DFT results

| crystal | symmetry | system | method | remark | result |
|---|---|---|---|---|---|
| K2VBr6 | Fm-3m | neutral V vacancy, 36-atom cell | HSE | - | density of states within about 0.4 eV of the Fermi level 0.167 states/eV per atom; spin polarisation near the Fermi level -92.49 %; net spin moment of the cell 1 μB; largest spin moment on one atom 1.068 μB |
| In$_3$Au$_2$Sb$_2$P$_3$ | Cm, no. 8 | - | TM | - | density of states within about 0.4 eV of the Fermi level 0.474 states/eV per atom |
| Ti$_3$Nb$_2$Ru$_5$ | P-1, no. 2 | Zr$_\text{Nb}$ defect, 1 in 6 | HSE | - | density of states within about 0.4 eV of the Fermi level 0.365 states/eV per atom |
| ZrPt$_{12}$In$_3$ | P4/mmm, no. 123 | - | GGA-PBEsol | - | density of states within about 0.4 eV of the Fermi level 0.575 states/eV per atom |
| Sc$_3$Zn$_9$Al$_2$ | C2/m, no. 12 | - | HSE | - | density of states within about 0.4 eV of the Fermi level 0.343 states/eV per atom |
| MgYCu | Pbcm | - | r²SCAN | - | density of states within about 0.4 eV of the Fermi level 0.636 states/eV per atom |
| Ti$_3$Ir$_2$Si$_3$ | Cmcm, no. 63 | Ru$_\text{Ir}$ defect, 1 in 12 | HSE | - | density of states within about 0.4 eV of the Fermi level 0.451 states/eV per atom |
| Ba2Au2SnAs | P-6m2 | - | HSE12s | doubtful | density of states within about 0.4 eV of the Fermi level 0.376 states/eV per atom |
| Pd3Te3Se | Cm | - | rev-vdW-DF2 | - | density of states within about 0.4 eV of the Fermi level 0.520 states/eV per atom |
| L10 VIr | P4/mmm | Zn substituting for Ir, 1 in 16 | HSE12s | doubtful: the cells may differ in a second way, such as a distortion that only some of them made, so their differences needn't come from the stated change | density of states within about 0.4 eV of the Fermi level 0.520 states/eV per atom |
| YSc3Cu4 | P4/mmm | neutral Sc vacancy (site 2 of 3), 32-atom cell | r²SCAN | - | density of states within about 0.4 eV of the Fermi level 0.698 states/eV per atom |
| TiWRh$_3$Co$_3$ | P-4m2, no. 115 | - | BEEF-vdW | - | density of states within about 0.4 eV of the Fermi level 0.870 states/eV per atom |